{"formula": "reactant complex of the gas-phase reaction HfCpCl3 + C6H5OH → Hf(OC6H5)CpCl2 + HCl", "case": "singlet; second reactant: a molecular model of a phenolic hydroxyl; surface modeled: an oxidised carbon mask, or a resist", "xc": "ωB97X-D3(BJ)", "ΔS(298 K, 1 bar) relative to separated reactants [J/(mol K)]": -190.0, "Σq_Hirshfeld (atoms of reactant 1) [e]": -0.16}
{"formula": "α-quartz silicon dioxide", "case": "zinc interstitial defect (Zn_i)", "xc": "G0W0@r2SCAN + r2SCAN relaxation energies", "remark": "a lower state may be missing; a charge may not be stable; the host's gap may be too narrow; the carriers probably lie mostly on the host's atoms; not converged with the cell's size; not checked against measurements", "charge-state transition level (1+/0) referenced to the VBM [eV]": 5.75}
{"formula": "CHNH2(a) → CHNH(a) + H(a) on the Si-terminated (111) face of TiSi2, Strukturbericht C54", "xc": "RPBE//rev-vdW-DF2", "remark": "not checked against measurements", "ΔE_rxn (species adsorbed separately) [eV]": -0.34}
{"formula": "gas-phase ion-pair process e⁻ + SiF2(OH) → SiF2⁺ + OH⁻ + e⁻", "xc": "PBE0-D3(BJ)//ωB97X-D3(BJ)", "remark": "not checked against measurements", "0 K thermochemical limit for the reaction [eV]": 12.49}
{"formula": "the gas-phase dissociative electron attachment e⁻ + Nb(NtBu)F → Nb(NtBu) + F⁻", "xc": "PBE0-D3(BJ)//ωB97X-D3(BJ)", "remark": "not checked against measurements", "0 K thermochemical limit for the reaction [eV]": 2.58}
{"formula": "SiH2I2 on the Ni/Si-terminated (111) surface of NiSi", "xc": "optB88-vdW//rev-vdW-DF2", "remark": "the same calculation in rev-vdW-DF2 missed its lab check on binding energies; some starts fell apart, so it may be short-lived", "adsorption Gibbs free energy ΔG_ads(T, p) at T = 200 °C and p = 10 Pa, harmonic approximation [eV]": 0.53, "adsorption Gibbs free energy ΔG_ads(T, p) at T = 300 °C and p = 10 Pa, harmonic approximation [eV]": 0.78, "adsorption Gibbs free energy ΔG_ads(T, p) at T = 400 °C and p = 10 Pa, harmonic approximation [eV]": 1.03}
{"formula": "HfO2:Nd (Pca2₁, 6.25% cation-site substitution, 1.56% of O sites vacant for charge balance)", "case": "(001)-oriented film at +2% biaxial strain, single Hf30Nd2O63 special quasirandom structure", "xc": "r2SCAN+rVV10", "unit-cell volume per cation site [Å3]": 34.64, "d_polar, anion average, referenced to fluorite sites [Å]": 0.253, "mean in-plane stress (tensile positive) [GPa]": 8.0}
{"formula": "zincblende gallium(III) arsenide", "sg": "F-43m, cubic", "case": "molybdenum dopant on a gallium site (Mo_Ga), q = -1, without phonon-carrier scattering", "xc": "HSE06 (partly with r2SCAN force constants) + T-matrix and Boltzmann transport", "remark": "the same calculation in r2SCAN missed its lab check on dopants that give free carriers; the defect's scattering is probably a little low; the change in the bonds probably reaches beyond the atoms calculated; from a small supercell, whose images affect the defect strongly", "defect concentration for a 10% reduction in lattice thermal conductivity at 300 K [cm⁻³]": 5e+19, "defect concentration for a 50% reduction in lattice thermal conductivity at 300 K [cm⁻³]": 7.6e+20}
{"formula": "surface reaction NH2NH_ads → NH2N_ads + H_ads on single-crystal Mo(110)", "xc": "harmonic transition-state theory on RPBE//rev-vdW-DF2", "200 °C forward rate constant, log10(k/s⁻¹)": 3.7, "300 °C forward rate constant, log10(k/s⁻¹)": 5.4, "400 °C forward rate constant, log10(k/s⁻¹)": 6.6, "log10(k_rev/s⁻¹) at 300 °C, per site at unit coverages": -1.2}
{"formula": "defect of charge +2 consisting of holes self-trapped as a peroxide in an amorphous oxide of indium, gallium and zinc in the atomic ratio 1:1:4", "case": "mean of sites at the valence band edge, Fermi level at the conduction band edge, with respect to the perfect film", "xc": "DD-PBE0", "remark": "a learned potential made the glass; not checked against measurements, and a related check on crystals missed", "charged-state formation energy (q = +2) [eV]": 4.22}
{"formula": "adsorbed atomic Cl on Si-terminated NbSi2(10-12)", "xc": "detailed balance with unit sticking on r2SCAN+rVV10//rev-vdW-DF2", "remark": "the same calculation in rev-vdW-DF2 missed its lab check on binding energies", "lg(k_des/s⁻¹) at T = 200 °C": -25.7, "lg(k_des/s⁻¹) at T = 300 °C": -18.7, "lg(k_des/s⁻¹) at T = 400 °C": -13.8}
{"formula": "wurtzite CoO(0001) with 5.7 bridging OH per nm² (a model of cobalt's native oxide)", "case": "reaction [C2H3O2]* + MoO2Cl2 → Cl* + [C2H3O2]MoO2Cl* at a full inhibitor layer of acetic acid (bound by AcOH + OH* → C2H3O2* + H2O; 5.7 per nm²), less one molecule per cell,, 1.40 nm² cell", "xc": "rev-vdW-DF2//r2SCAN+rVV10", "remark": "not checked against measurements; from a constrained structure, not a true saddle; this method nearly closes the oxide's gap", "transition-state energy referenced to the reactants at infinite separation [eV]": -0.12, "ΔE‡ (from the adsorbed state) [eV]": 1.50}
{"formula": "β-Si3N4(0001) surface with 6.0 NH2 and 6.0 NH groups per nm²", "case": "Hf atom (in ClH7HfN3Si; bonded to 3 N, and to 4 N of the surface) of the adsorbed product of the step Hf-N-H* + SiH2Cl2 → Hf-N-SiH2Cl* + HCl (earlier: HfCl4 binds at N-H and loses Cl as HCl, then NH3 replaces the grafted group's Cl with NH2, releasing HCl (three times)), adsorbed at an areal density of 0.67/nm²", "xc": "r2SCAN ΔSCF on r2SCAN+rVV10 geometries", "remark": "not checked against measurements; the product may have lower forms; less sure for a transition metal in a compound", "ΔBE(Hf 4f7/2) vs. gas-phase HfCl4 (reference Hf bonded to 4 Cl) [eV]": -4.92, "initial-state term of ΔE_B(Hf 4f7/2) relative to Hf attached to 4 Cl in HfCl4 gas [eV]": -3.69, "Hf 4f7/2 core-level shift minus its initial-state part, relative to Hf bonded to 4 Cl in gas-phase HfCl4 [eV]": -1.23}
{"formula": "penetration of atomic nitrogen into the aluminum-terminated (100) surface of RuAl", "case": "N areal density 1.4 nm⁻², initial state: most stable surface site, final state: most stable subsurface site no deeper than 2.15 Å", "xc": "BEEF-vdW + harmonic transition-state theory on rescaled rev-vdW-DF2 geometries and vibrations", "remark": "not checked against measurements", "base-10 logarithm of the rate constant in s⁻¹ at 200 °C": -17.1, "base-10 logarithm of the rate constant in s⁻¹ at 300 °C": -11.9, "base-10 logarithm of the rate constant in s⁻¹ at 400 °C": -8.2}
{"formula": "wurtzite Al0.67Sc0.33N with Ga on 16.7% of the cation sites", "case": "(0001) film at +2% biaxial strain, one quasi-random Al24Sc16Ga8N48 cell, uniform polarization reversal through the layered hexagonal structure", "xc": "r2SCAN+rVV10", "remark": "not checked against measurements", "polarization switching barrier [meV per formula unit]": 152.8, "ΔE between final and initial polarization states, E_final − E_initial, with dopants kept on their original sites [meV per formula unit]": 2.7}
{"formula": "polar orthorhombic (Pca2_1) HfO2, La on 6.25% of cation sites, Ce on 3.12% of cation sites, compensating O vacancies on 1.56% of O sites", "case": "zero external stress, random alloy modelled by one Hf29La2CeO63 SQS", "xc": "DFT (r2SCAN)", "average low-frequency dielectric constant at constant strain": 23.5, "static dielectric tensor component ε_11 at fixed strain, with 1 along the long axis a": 20.8, "ε_b at fixed strain (static)": 24.9, "static k value along the polar c axis at fixed strain": 24.9}
{"formula": "O dangling bond (backed by two Al) near the interface of amorphous Al2O3 on monolayer MoS2", "case": "1.2 angstroms inside the Al2O3 (amorphous) from interface 1", "xc": "HSE06+D3(BJ)", "remark": "one site in one model", "net spin magnetic moment in charge state 0 [μB]": 1, "shortest bond distance from the O atom, to a neighbouring Al, charge state 0 [Å]": 1.791, "IAO atomic charge of O for the defect in charge state 0 [e]": -0.59, "largest Hirshfeld atomic magnetic moment, on O, in charge state 0 [μB]": 0.64}
{"formula": "surface reaction Ru(C2H5)Cl3_ads → Ru(C2H4)Cl3_ads + H_ads on single-crystal Ru(0001)", "xc": "harmonic transition-state theory on RPBE//rev-vdW-DF2", "200 °C forward rate constant, log10(k/s⁻¹)": 4.9, "300 °C forward rate constant, log10(k/s⁻¹)": 6.3, "400 °C forward rate constant, log10(k/s⁻¹)": 7.3, "log10(k_rev/s⁻¹) at 300 °C, per site at unit coverages": 4.6}
{"formula": "gas-phase dissociative ionization e⁻ + Ge2H4 → GeH2⁺ (as loosely held pieces) + GeH2 + 2 e⁻", "case": "parent molecule: digermene", "xc": "PBE0-D3(BJ)//ωB97X-D3(BJ)", "remark": "not checked against measurements", "0 K thermochemical limit for the reaction [eV]": 10.75}
{"formula": "trivalent germanium defect bonded to three oxygen atoms near the boundary between nitrided GeO2 and (001) germanium", "case": "5.1 angstroms inside the GeO2 (amorphous) from interface 1", "xc": "hybrid DFT (HSE06)", "remark": "one site in one model; the defect moves or rebonds away from this site; this method missed its lab check; includes rebonding", "ΔQ (+1/0) [amu^½ Å]": 20.4}
{"formula": "H + SiH3N(CH3)2 → H2 + SiH2N(CH3)2 (abstraction, gas phase)", "xc": "PW6B95-D3(BJ)//ωB97X-D3(BJ)", "reaction enthalpy ΔH_r (298 K) [kJ/mol]": -66.8}
{"formula": "bare monoclinic ZrO2(-111)", "case": "surface Zr atom (bonded to 7 O; 1.4 Å below the surface's top heavy atom; one of 3 alike)", "xc": "r2SCAN ΔSCF on r2SCAN+rVV10 geometries", "remark": "its lab check passed, but had no case like this; its calibration, in a metal, may not carry over; less sure for a transition metal in a compound", "Zr 3d5/2 core ionization energy (vacuum-level reference, calibrated using one measured peak) [eV]": 186.50}
{"formula": "heavily magnesium-doped ZnO (P63mc, 2.78% of the zinc replaced, 1.2×10²¹ dopant atoms/cm³)", "case": "regularly spaced neutral dopants, constrained to the pristine r2SCAN cell, no SO coupling", "xc": "DFT (r2SCAN)", "remark": "not checked against measurements", "number of mobile carriers per dopant in the bands of the host": 0.00}
{"formula": "free-standing Hf0.5Zr0.5O2 slab (parent phase: polar orthorhombic Pca21, orientation: (010), cation layers: 4)", "case": "polar axis: c, ordering: alternate Hf/Zr planes, surface substitution: O → 2 F, count on each face: 2 per 27 Å² cell", "xc": "r2SCAN+rVV10", "remark": "not checked against measurements; it may have no barrier to the lower form; only metastable", "surface stress along the 5.06 Å cell edge (tensile positive) [N/m]": 0.08, "surface stress in the in-plane direction orthogonal to the 5.06 Å edge of the surface cell (positive values tensile) [N/m]": 1.23, "magnitude of the surface stress f_xy (x along the 5.06 Å cell edge) [N/m]": 0.85}
{"formula": "Si(100)-(2×1):F with one F on each dimer atom", "case": "etch step (*Ge)(*Si)SiF2 + F(g) → (*Si)SiF3 + *Ge• (F• breaking the Si-Ge back bond, from the Si side; once the site has reacted with 1 F2; Ge in place of one of the site's Si neighbours), cell area 1.18 nm²", "xc": "HSE06-D3(BJ)//r2SCAN+rVV10 with a ωB97M-V cluster correction", "remark": "not checked against measurements; the path was followed in a higher electronic state", "reaction energy with the separated reactants as the zero of energy [eV]": -4.15}
{"formula": "low-density a-InGaZnO4 (ρ = 4.75 g/cm³)", "case": "In atom (bonded to 5 O at 2.07 to 2.37 Å), defect-free quenched configuration #5", "xc": "DFT (r2SCAN)", "remark": "such values missed their lab check, which had only other elements; a learned potential made the glass", "indium-115 quadrupolar coupling C_Q [MHz]": 253, "η_Q": 0.62}
{"formula": "5-layer stack of BN in Ab Ba Cb Bc Cb stacking", "case": "anion positions in capital letters, lowest atomic plane first", "xc": "r2SCAN+rVV10", "vdW gap d_vdW between layers 1 and 2 from the bottom (atomic plane to atomic plane) [Å]": 3.289, "vdW gap d_vdW between layers 2 and 3 from the bottom (atomic plane to atomic plane) [Å]": 3.262, "vdW gap d_vdW between layers 3 and 4 from the bottom (atomic plane to atomic plane) [Å]": 3.269, "vdW gap d_vdW between layers 4 and 5 from the bottom (atomic plane to atomic plane) [Å]": 3.285}
{"formula": "pristine iridium (111) substrate", "case": "Cl atom (in Cl4Ta; bonded to Ta, and to Ir of the surface; one of 3 alike) of the adsorbed product of the step TaCl5 → TaCl4* + Cl*, adsorbed at an areal density of 0.98/nm²", "xc": "RPBE ΔSCF on r2SCAN+rVV10 geometries", "remark": "its lab check passed, but had no case like this; the product may have lower forms", "Fermi-referenced Cl 2p3/2 XPS binding energy calibrated to a single measured peak [eV]": 198.72}
{"formula": "pristine tungsten (110) substrate", "case": "surface W atom (bonded to 10 W, and to C of the adsorbate; level with the adsorbate-free surface's top heavy atom; one of 2 alike) beside reacted HfCp2Me2 (split into C10H10Hf (on W) and 2 × CH3 (on W)), adsorbed at an areal density of 0.88/nm²", "xc": "r2SCAN+rVV10", "remark": "other products may be lower", "smallest bonded W–W distance [Å]": 2.62, "longest W–W bond length [Å]": 3.24, "W–C(ads) bond length [Å]": 2.24}
{"formula": "monoclinic hafnium dioxide", "case": "nitrogen-titanium pair (N_i–Ti_Hf), defect charge +3, C1 point symmetry", "xc": "HSE06 at r2SCAN's lattice", "remark": "the structure may be metastable in r2SCAN", "mean N–O distance over 3 neighbors of the defect N atom in a 96-site cell [Å]": 1.399}
{"formula": "Si22C22O33H66 model of organosilicate glass (SiCOH) with a methyl-to-silicon ratio of 1", "case": "reaction Si-O + HBr → Si-Br + H-O of one molecule with one Si-O bond, at the bond with the lowest TS energy found", "xc": "PBE0-D3(BJ) on r2SCAN+rVV10 geometries", "remark": "barely checked against measurements; the glass is a bond-switching model; probably about 0.2 eV too low, to judge by coupled cluster on molecules", "barrier height from the molecule's lowest-energy configuration adjacent to the bond [eV]": 1.23}
{"formula": "Si–O bond cleavage in Si(OSiH3)F2-OSiH3 (a cluster model of SiO2) by HF together with H3O⁺ in aqueous solution", "case": "associative mechanism, 3 additional explicit waters, preformed etchant complex at 1 mol/L", "xc": "ωB97M-V/SMD//B3LYP-D4", "remark": "this method missed its lab check", "ΔE_el(separated reactants → reactant complex) [kJ/mol]": -25.0, "electronic energy of the first saddle point (Si–F bond making with H transfer) relative to the separated-reactant asymptote [kJ/mol]": -25.6, "electronic energy change from the separated reactants to the first intermediate (adduct) [kJ/mol]": -42.3, "electronic energy of the hydrogen-transfer transition state (TS2) referenced to the infinitely separated reactants [kJ/mol]": -28.0, "ΔE_elec of INT2 (adduct) vs. separated reactants [kJ/mol]": -32.8, "TS3 electronic energy (Si-O bond breaks, vs. free reactants) [kJ/mol]": -28.4}